Formula & System & Functional & Remark & XPS chemical shift of Al 2p3/2 from the substrate component [eV] \\
\hline
bare (0001) surface of α-Al2O3 & surface Al atom (bonded to 3 O, and to I of the adsorbate; 0.5 Å above the adsorbate-free surface's top heavy atom) beside reacted HfI4 (split into HfI3 (on Al and O) and I (on Al)), coverage 0.73 per nm² & HSE06 ΔSCF on r2SCAN+rVV10 geometries & its lab check passed, but had no case like this; other products may be lower & -0.86 \\